With r²SCAN+D3(BJ), we obtain for monoclinic YClBr$_2$ (C2/m) a lowest optical phonon frequency at Γ (imaginary shown as negative) of 42.28 cm^-1.
Calculations on monoclinic Sn$_2$Ge$_2$S$_3$Se (Cm) (+2% biaxial strain parallel to (001)) with PET-OMat-S (machine-learned potential) yield a lowest optical phonon frequency at Γ (imaginary shown as negative) of 50.43 cm^-1.
Calculations on cubic Rh$_3$Ru (Pm-3m) with HISS yield a lowest optical phonon frequency at Γ (imaginary shown as negative) of 184.1 cm^-1.
Calculations on BaLuO6I (P312) (+3% biaxial strain in the (0001) plane, other dimensions held) with r²SCAN yield a lowest optical phonon frequency at Γ (imaginary shown as negative) of 79.96 cm^-1.
With r²SCAN, we obtain for Ga3PAsSb (C222) a lowest optical phonon frequency at Γ (imaginary shown as negative) of 66.53 cm^-1, an orientation-averaged phonon thermal conductivity at room temperature of 21.54 W/mK and an average lattice thermal conductivity of the isotopically pure crystal at room temperature of 21.93 W/mK.
Calculations on hexagonal ZrNbAlC (P-6m2) with PET-MAD-S 1.6 (machine-learned potential) yield a lowest optical phonon frequency at Γ (imaginary shown as negative) of 79.31 cm^-1.
Calculations on orthorhombic Ga$_5$Al$_3$Sb$_4$As$_4$ (Amm2) with GGA-PBEsol yield a lowest optical phonon frequency at Γ (imaginary shown as negative) of 47.10 cm^-1.
With GGA-PBEsol, we obtain for Al6P5As (P3m1) (at 1 GPa) a lowest optical phonon frequency at Γ (imaginary shown as negative) of 54.36 cm^-1, an orientation-averaged phonon thermal conductivity at room temperature of 43.98 W/mK, a κ$_L$ perpendicular to c at room temperature of 52.79 W/mK and an average lattice thermal conductivity of the isotopically pure crystal at room temperature of 43.98 W/mK.
With r²SCAN, we obtain for K2CaIBr3 (Cm) (+2% uniaxial strain along [010]) a lowest optical phonon frequency at Γ (imaginary shown as negative) of 42.16 cm^-1, a mean high-frequency relative permittivity of 2.878 and a directionally averaged long-wavelength refractive index of 1.696.
With HSE, we obtain for tetragonal ZrCu$_5$P (P4/mmm) a lowest optical phonon frequency at Γ (imaginary shown as negative) of -37.04 cm^-1.
With SevenNet-l3i5+D3(BJ) (machine-learned potential), we obtain for tetragonal Ga$_4$CO$_4$ (I-4) a lowest optical phonon frequency at Γ (imaginary shown as negative) of 141.8 cm^-1.
Calculations on YRu2Ge2 (I4/mmm) with HSE yield a lowest optical phonon frequency at Γ (imaginary shown as negative) of 112.3 cm^-1.
Calculations on ScRhNi2 (P4/mmm) (on the lattice of ScRhPt2) with GGA-PBEsol yield a lowest optical phonon frequency at Γ (imaginary shown as negative) of 94.13 cm^-1.
With r²SCAN, we obtain for tetragonal Be$_2$SSe (I-42d) a lowest optical phonon frequency at Γ (imaginary shown as negative) of 166.2 cm^-1, an orientation-averaged phonon thermal conductivity at room temperature of 55.87 W/mK, a κ$_L$ perpendicular to c at room temperature of 54.35 W/mK, a lattice thermal conductivity parallel to c (300 K) of 58.89 W/mK and an average lattice thermal conductivity of the isotopically pure crystal at room temperature of 66.96 W/mK.
With GGA-PBEsol, we obtain for HfZr2MoN4 (P-6m2) a lowest optical phonon frequency at Γ (imaginary shown as negative) of 43.37 cm^-1, an ab-plane electron-phonon resistivity at room temperature of 150.2 micro-ohm cm, a 300 K lattice-scattering resistivity along c of 99.91 micro-ohm cm, an electron-phonon coupling strength λ of 1.755 and a mean free path l$_e$ of conduction electrons at room temperature of 1.625 nm.
With GGA-PBEsol, we obtain for trigonal BeCd$_2$Te$_3$ (P3m1) (+2.4% biaxial strain parallel to (0001)) a lowest optical phonon frequency at Γ (imaginary shown as negative) of 21.34 cm^-1.